DFT results

crystal & symmetry & method & result \\
\hline
Al$_{2}$GaInSc$_{2}$N$_{6}$ & P1, #1 & PBEsol & density ρ 5.566 g/cm^3; avg. NN distance r$_{NN}$ 2.080 Å; a 5.319 Å; b lattice parameter 6.859 Å; lattice parameter c 6.867 Å \\
Sn3SeTe2 & P-3m1 & PBEsol & density ρ 6.495 g/cm^3; avg. NN distance r$_{NN}$ 3.064 Å; a 4.370 Å; lattice parameter c 10.67 Å; Sn-site bond length averaged over the 6 nearest neighbours 3.088 Å \\